Computed values

According to DFT (r2SCAN), the monoclinic N3Ta2(101) surface [P21/m] has an electron work function of 5.19 eV.
At the DFT (r2SCAN) level, tetragonal Si3Ta2V3 [I4cm] shows a ΔE_f of -0.64 eV/atom.
According to DFT (r2SCAN), a neutral vacancy on the nitrogen sublattice (V(N)) in tetragonal Cr3GeN [P-421m] (N-rich conditions) has a defect formation enthalpy ΔH_f of 2.39 eV.
According to DFT (r2SCAN), tetragonal La2ScSi2 [P4/mbm] (remark: the magnetic order is undecided) has a maximum atomic magnetic moment μ_max of 0.15 Bohr magnetons, a saturation magnetization of 0.04 T, an absolute value of the spin polarization at E_F of 10 % and an energetic preference for ferromagnetism over the lowest-lying alternative ordering of 3 meV per magnetic atom.
According to DFT (r2SCAN), monoclinic C2N3Ti8 [C2/m] has an elongation of the equilibrium morphology of 1.03, a Wulff shape flatness of 1.052, a relative area of the most exposed facet family in the Wulff construction of 59 %, a Wulff-shape surface energy Σγ_hkl A_hkl/ΣA_hkl of 1.99 J m⁻², an E_form (5 nm NP) of -1.112 eV/atom and a sphericity Ψ of the equilibrium particle shape of 0.83.
At the r2SCAN+rVV10 level, hexagonal Cs3Mo15Te17 [P63/m] shows a shear modulus of 16 GPa and a Young modulus of 41 GPa.
At the DFT (r2SCAN) level, the orthorhombic As2SrZn2(012) surface [Pnma] shows a surface formation energy of 0.68 J m⁻².
According to r2SCAN+U, the (101) surface of Cu3SiO4 [I-42m] has a surface formation energy of 0.76 J m⁻².
At the hybrid DFT (HSE06) level, stannite Cu2SiTe4Zn shows a computed direct gap E_g^dir of 1.11 eV and a computed band gap including spin-orbit coupling of 0.80 eV. As measured, it has a band gap of 1.47 eV (tetragonal).
At the DFT (r2SCAN) level, orthorhombic Ba3O4Zn [Pnma] shows a shear modulus of 20 GPa and a Young modulus of 55 GPa.
At the DFT (r2SCAN) level, the rhombohedral Co3MnSi4(01-12) surface [R3] (slab: large) shows an E_ads of H2O (r2SCAN) of -0.67 eV.
According to DFT (r2SCAN), the monoclinic Ga2Ge2O7(100) surface [C2/c] has a surface formation energy of 0.96 J m⁻².
According to DFT (r2SCAN), the tetragonal Cu6ScSi2(113) surface [P4/mmm] has an electron work function of 4.49 eV.
According to hybrid DFT (HSE06), Mg3ZnSe4 [P-43m] has a computed band-gap energy of 3.25 eV.
At the G0W0 with spin-orbit coupling level, monoclinic BeHg2Te3 [Cc] shows a computed band-gap energy of 1.01 eV.
According to DFT (r2SCAN), interstitial magnesium (Mg(i)) in rhombohedral B3O9Sr3Y [R-3] has a single-Mg insertion potential of -1.73 V, a ΔV on adding one Mg atom of 25.8 Å^3 and a change in total magnetic moment of the cell on adding one Mg atom of 0.00 Bohr magnetons.
At the r2SCAN+rVV10 level, TiTaOs2 [Fm-3m] shows a shear modulus of 124 GPa and a Young modulus of 327 GPa.
At the DFT (r2SCAN) level, dilute-limit As incorporation in CrB-type GeY shows a solution energy of As of -1.34 eV, an arsenic solution energy E_sol at saturation of 1.07 eV and a V(cell with one As solute) − V(pristine cell) of 0.6 Å^3.
According to r2SCAN+rVV10, K3GaTe3 [P21/c] has a mass density of 3.67 g cm⁻³, an E_hull (compound itself excluded from the hull) of 5 meV atom⁻¹ and an atomization energy per atom of 2.93 eV/atom.
According to DFT (r2SCAN), the (10-10) surface of WC-type VN [P-6m2] has a surface formation energy of 3.50 J m⁻².
According to DD-RSH-CAM, as a correction to r2SCAN+rVV10, the γ-GeTe(100) surface has an E_vac − E_VBM (DD-RSH-CAM) of 4.27 eV and a DD-RSH-CAM electron affinity of 4.00 eV. Experiment gives GeTe (R3m) an electron affinity of 4.2 eV (2e+20 carriers per cm³, from Al-Al2O3-GeTe junction, tunnelling).
According to DFT (r2SCAN), orthorhombic Ga2Ni2Sr [Fddd] has a bulk modulus of 75 GPa.
At the DFT (r2SCAN) level, the tetragonal Co5MgTi4(001) surface [P4/mmm] shows an electron work function of 3.26 eV.
According to DFT (r2SCAN), the (100) surface of CuSbTe [C2/m] has a meta-GGA (r2SCAN) adsorption energy for *O of 1.198 eV, an E_ads of OOH (r2SCAN) of 3.72 eV and a difference in adsorption energy (O minus OOH) at the r2SCAN level of -2.53 eV.